First-principles data

Within r2SCAN+rVV10, scandium and niobium co-doped HfO₂, antipolar orthorhombic phase (Pbca), at 3.12% and 3.12% of cation sites, respectively (stress-free, Hf₃₀ScNbO₆₄ SQS supercell, one configuration) is found to have an average Bader charge of Sc of 2.14 e, an average Bader charge of Hf of 2.73 e, an average Bader charge of Nb of 2.88 e and an average Bader charge of O of -1.36 e.

Sc-substituted polar orthorhombic ZrO₂ with Sc on 6.25% of cation sites and 1.56% of the O sites vacant to compensate it ((001)-oriented film at -1% biaxial strain, single Zr₃₀Sc₂O₆₃ special quasirandom structure) was studied in r2SCAN+rVV10, where its average Bader charge of Sc equals 2.11 e, its average Bader charge of Zr equals 2.69 e and its average Bader charge of O equals -1.35 e.

Within r2SCAN+rVV10, polar orthorhombic (Pca21) HfO2 with Sc on 6.25% of the cation sites and compensating vacancies on 1.56% of the O sites ((111) film at +3% biaxial strain, one quasi-random Hf30Sc2O63 cell) is found to have an average Bader charge of Sc of 2.12 e, an average Bader charge of Hf of 2.73 e and an average Bader charge of O of -1.37 e.

Within r2SCAN+rVV10, tetragonal (P42/nmc) HfO2 with Sc on 12.5% of the cation sites and compensating vacancies on 3.12% of the O sites (clamped to the polar phase's (001) plane at +2% biaxial strain, in its own lowest orientation, one quasi-random Hf28Sc4O62 cell) (remark: the tetragonal cell is distorted, and is tetragonal only on average) is found to have an average Bader charge of Sc of 2.12 e, an average Bader charge of Hf of 2.72 e and an average Bader charge of O of -1.37 e.

Within r2SCAN+rVV10, monoclinic (P21/c) Hf0.5Zr0.5O2 with Sc on 6.25% of the cation sites and Ta on 6.25% of the cation sites (stress-free, one quasi-random Hf14Zr14Sc2Ta2O64 cell) is found to have an average Bader charge of Sc of 2.13 e, an average Bader charge of Hf of 2.72 e, an average Bader charge of Zr of 2.68 e, an average Bader charge of Ta of 3.04 e and an average Bader charge of O of -1.34 e.